| Crystal | Symmetry | Case | Theory | Remark | Result |
|---|---|---|---|---|---|
| MgScGaS4 | Pnma | no spin | DFT (r2SCAN) | - | ρ 3.04 g/cc; E_coh 4.49 eV/atom |
| CsAu₃S₂ | P3̄m1 | temperature: 900, bands: hse06, carriers: holes, doping: 19 | strained cells' stresses (r2SCAN) | - | longitudinal elastic constant supplied to AMSET 19 GPa |
| Rh₂Zn₃ | I4/mmm | - | DFT (r2SCAN) | - | mean atomic volume 13.4 Å³ per atom |
| Ti2N | R-3m | - | r2SCAN+D3 | - | maximum local magnetic moment 0.24 μ_B; saturation magnetization 0.00 T; Fermi-level spin polarization magnitude 0.00 %; energy change from FM to the most stable non-FM ordering -11 meV per magnetic atom |
| Cu₂Ta₃NbO₁₁ | Cc | - | r2SCAN+U | - | formation energy per atom -2.66 eV/atom |
| MgHgSn₂P₄(1 1 0) surface | I4̄ | - | r2SCAN+rVV10 | - | surface formation energy 0.82 J m-2 |
| Mg3B5C | P-6m2 | spin-orbit: if heavy | DFT (r2SCAN) | - | α²F-weighted log-average phonon energy from r2SCAN, including any correction for SOC 65.8 meV; clean-limit London penetration depth (r2SCAN, with any spin-orbit correction) 40 nm; coherence length ξ of the defect-free superconductor from r2SCAN, with any correction for spin-orbit interaction 170 nm; relative width of the superconducting gap distribution on the Fermi surface in r2SCAN, with any spin-orbit coupling correction 253 %; λ⟨ω²⟩ (r2SCAN, with any SOC correction) 2723 meV² |
| Nd3Th | Pm-3m | - | DFT (r2SCAN) | - | logarithmic average phonon frequency ω_log in r2SCAN 7.4 meV; clean-limit London penetration depth (r2SCAN) 64 nm; r2SCAN superconducting coherence length in the clean limit 35 nm; relative spread of the superconducting gap Δk across the Fermi surface in r2SCAN 25 %; r2SCAN product λ⟨ω²⟩ of EPC constant and mean square phonon frequency 81 meV² |
| CsW2(NO2)F14 | P-1 | - | r2SCAN+rVV10 | - | compression modulus 20 GPa |
| LaMn | Pm3̄m | - | DFT (r2SCAN) | - | magnetic moment 1.94 μB/atom |
| Pr3Th4N7 | R3 | - | DFT (r2SCAN) | - | mean atomic volume 17.4 Å³ per atom |
| WC-type OsB | - | - | DFT (r2SCAN) | - | minimum plasma energy over polarizations 5.10 eV; plasma frequency anisotropy ωp,mid/ωp,max along the principal axes 1; α_sol (flat surface) 49 %; light transmittance τv of a layer of thickness 10 nm under daylight illumination 42 %; −Re(ε)/Im(ε) at a wavelength of 633 nm 0.00; reflectance R at λ = 633 nm 30 % |
| BaTi5N6 | P4/nmm | - | r2SCAN, from the optical spectrum | - | ωp,intra 4.26 eV |
| Rb₄KTlCd₂Ga₂Se₈ | P2₁ | temperature: 300 | DFT (r2SCAN) | - | κph ∥ c (300 K, BTE, r2SCAN) 0.24 W/m-K |
| Sc₃N₂Se | P6₃/mmc | - | DFT (r2SCAN) | - | ρ 4.80 g/cc; energy above the lowest-energy combination of other phases 65 meV/atom; E_coh 6.03 eV/atom; density of states at the Fermi level 0.23 per eV per atom |
| LuAu₃Ga₂O₆ | P6₃/mcm | - | DFT (r2SCAN) | - | mean atomic volume 13.1 Å³ per atom |
| CaCuO₂ | C2/m | - | hybrid DFT (HSE06) | without spin-orbit coupling | density of states effective mass of holes calculated with the HSE06 hybrid functional 5.59 m₀; Nv*K* for holes (HSE06) 3.3; HSE06 hole effective mass along the lightest direction 0.90 m₀; smallest HSE06 direct gap between the top two valence bands near the band edge 0.56 eV; assured hole complexity factor calculated with the HSE06 hybrid functional 3.3; assured m*_DOS,h (HSE06) 5.59 m₀ |
| TaVTc₂(1 1 0) surface | Fm3̄m | - | DFT (r2SCAN) | - | work function 4.67 eV |
| Ba₄Al₈O₁₅ | P6₃22 | element: O | HSE06, with a core hole | - | HSE06 site-to-site O 1s BE range (max − min) 0.42 eV |
| LuTiTaO6 | P21/c | (10-1) surface | DFT (r2SCAN) | - | surface formation energy 1.36 J m-2 |
| RuBe4Si | F-43m | - | DFT (r2SCAN) | - | mean atomic volume 8.9 Å³ per atom |
| VIrB | Pnma | - | DFT-PBEsol | - | compression modulus 306 GPa |
| Al₇Si | Fm3̄m | - | DFT (r2SCAN) | - | ρ 2.89 g/cc; energy above the lowest-energy combination of other phases 76 meV/atom; E_coh 3.65 eV/atom; density of states at the Fermi level 0.39 per eV per atom |
| CaNb₂O₆ | P3̄ | - | DFT (r2SCAN) | - | magnetic moment 0.00 μB/atom |
| Li₂Ge₂O₅ | Imm2 | - | DFT (r2SCAN) | - | compression modulus 62 GPa |
| Y₂O₂S | P3̄m1 | temperature: 300, grain: 20 | Boltzmann equation in PET-MAD, on a structure that the potential relaxed and DFT didn't | - | mean lattice thermal conductivity κL at 300 K (BTE, machine learning potential) 13.96 W/m-K; lattice thermal conductivity (LTC) along the highest-LTC direction, MLFF-based BTE, 300 K 15.48 W/m-K; lattice thermal conductivity along the least conductive direction at 300 K (BTE, machine-learned potential) 10.92 W/m-K; anisotropy factor κ_lat(max)/κ_lat(min) at T = 300 K from the BTE with MLIP force constants 1.42; directionally averaged lattice thermal conductivity κL of the isotopically pure crystal at 300 K from the phonon BTE with an ML potential 14.03 W/m-K; phonon ⟨Γ/ω⟩ at 300 K (MLIP, BTE) 1.16 % |
| KSr₃Ti₂Ta₂O₁₂ | P4/mmm | - | DFT (r2SCAN) | - | shear modulus 118 GPa; Young's modulus E 294 GPa |
| Li2CaTiO4 | I-42m | - | MPB, on r2SCAN with the gap of HSE06 | - | shortest anomalous-dispersion wavelength λ_min of a waveguide 632 nm |
| Ti₃Mn₂NiSb₃ | Imm2 | - | DFT (r2SCAN) | - | shear modulus 59 GPa; Young's modulus E 145 GPa |
| CaAs₂O₆ | P3̄1m | - | hybrid DFT (HSE06) | - | calculated Eg^dir 5.97 eV; bandgap calculated with spin–orbit coupling (SOC) 5.67 eV |
| Co2Ni3Ag7Al4Ge2 | P4/mmm | - | DFT (r2SCAN) | the magnetic order is undecided | magnetic moment 0.09 μB/atom |
| K2Se5 | Cmcm | - | r2SCAN+rVV10 | - | shear modulus 12 GPa; Young's modulus E 31 GPa |